{"formula": "CaMgW₄O₁₀", "sg": "Amm2, #38", "xc": "r2SCAN", "density [g/cm³]": 7.985, "mean distance to the nearest neighbour [Å]": 1.941, "lattice constant a [Å]": 10.07, "lattice constant b [Å]": 3.795, "lattice constant c [Å]": 10.45, "mean distance from the W site to its first shell of neighbours [Å]": 1.877}
{"formula": "Ag₄In", "sg": "R3̄m, #166", "xc": "AM05", "density of states within about 0.2 eV of the Fermi level [states/eV per atom]": 0.277}